Simulation summary

LaRhGe2 (Cmcm), (001) surface, 8.7 Å film
functional: HISS
computed band-gap energy: 0.0 eV

orthorhombic-I zirconium oxide
functional: r²SCAN
computed band-gap energy: 4.3 eV
experiment: ZrO2 (monoclinic, P21/c): band gap = 5.83 eV (direct)

monoclinic Y2VIrRh2 (C2/m, monoclinic)
functional: HSE06
computed band-gap energy: 0.0 eV

tetragonal HfPd2Cu (I4/mmm, tetragonal)
functional: PBEsol
computed band-gap energy: 0.0 eV

TiNbMoCo (F-43m)
functional: MS-B86bl
computed band-gap energy: 0.0 eV

rhombohedral LaAgAl4Ge2(10-10) (R-3m, rhombohedral), 3.7 Å thin film
functional: HISS
computed band-gap energy: 0.0 eV

Hf5Mn4Ga (P4/mmm), (110) surface, 8.9 Å film
functional: BLYP
computed band-gap energy: 0.0 eV

Au3In3Sb (R-3)
functional: r2SCAN+D3(BJ)-ATM
computed band-gap energy: 0.0 eV

rhombohedral Ag7Cu2(10-11) (R-3, rhombohedral), 8.3 Å thin film
functional: HISS
computed band-gap energy: 0.0 eV

orthorhombic CdSn7O8 (Pmm2, orthorhombic), two-dimensional crystal, 2-layer slab
functional: HSE06
computed band-gap energy: 0.7 eV

tetragonal Ir3Pt(110) (P4/mmm, tetragonal), 7.7 Å thin film
functional: SG4
computed band-gap energy: 0.0 eV

orthorhombic SrPb4Se5 (Immm, orthorhombic)
functional: PBEsol
computed band-gap energy: 0.8 eV